Calculated properties

Sb₄SSe₃Te₂ (R3m) (-1% biaxial strain in the (0001) plane) was studied in r2SCAN+rVV10, where its electron effective mass equals 0.16 m₀.
Within PBEsol, Rb₄Te₃Se (Pm) (+3% biaxial strain in the (001) plane, other dimensions held) is found to have an electron effective mass of 0.61 m₀.
Within PBEsol, Rb2CaF2I2 (I4/mmm) is found to have an electron effective mass of 0.33 m₀.
Within TASK, HfNF (R-3m) is found to have an electron effective mass of 0.88 m₀.
Within LDA, BeZn₃Se₄ (P4̄3m) (-3% uniaxial strain along [001]) is found to have an electron effective mass of 0.12 m₀.
ScNbO4 (Cmmm) was studied in r²SCAN, where its electron effective mass equals 0.87 m₀.
Within r²SCAN, C₁₈H₈N₄O₂ (C2/m) (remark: doubtful) is found to have an electron effective mass of 1.46 m₀.
Within mTASK, CsAgBr2 (P4/nmm) is found to have an electron effective mass of 0.34 m₀.
Within r²SCAN, ε-bismuth(III) oxide is found to have an electron effective mass of 0.60 m₀.
Within PBEsol, In5GaAlN7 (R3m) is found to have an electron effective mass of 0.11 m₀.
Within PBEsol, barium chromate (I4₁/a) (at 2.5 GPa) is found to have an electron effective mass of 3.40 m₀.
Within r2SCAN+D3(BJ), C₇H₅AtO₂ (P2₁) is found to have an electron effective mass of 4.01 m₀.
Within r²SCAN, tin(II) pyrophosphate (P2₁/c) (on the lattice of Cu2P2O7) is found to have an electron effective mass of 0.50 m₀.
CaLa₂GeO₆ (R3̄) was studied in r²SCAN, where its electron effective mass equals 2.02 m₀.
moissanite-6H (silicon carbide) (+1.5% shear strain between [1-100] and [11-20]) was studied in HLE17, where its electron effective mass equals 0.56 m₀. Measurements on unstrained SiC (6H, P63mc) find an electron mass of 0.69 m_e.
Within LDA, Ga₂BPAs₂ (Imm2) (+3% biaxial strain in the (001) plane) (remark: doubtful: the gap is so narrow that the bands may be inverted) is found to have an electron effective mass of 0.31 m₀.